Computed values

compound; space group; system; functional; remark; solution energy of Sn relative to bulk Sn [eV]
molybdenum monocarbide (MoC); P-6m2; Sn in an interstitial position; RPBE on r2SCAN geometries; "not checked against measurements; it pushes an atom of C off its site"; 11.28